Computed values

Calculations on Cs3H2F (Immm, #71) with PET-MAD-S 1.6 (machine-learned potential) yield a Voigt–Reuss–Hill shear modulus of 7.83 GPa, an E_VRH of 19.41 GPa, a νH of 0.238, a longitudinal sound velocity vl (polycrystalline) of 2.430 km s⁻¹, a vt (polycrystal) of 1.424 km s⁻¹ and a θD from elastic constants of 151.2 K.
With vdW-DF-cx, we obtain for Mn_i× in Cs2MnCl6 (Fm-3m, #225) (36 atoms/cell) a total spin moment ms of the cell of 19 μB and a maximum local spin moment of 4.014 μB.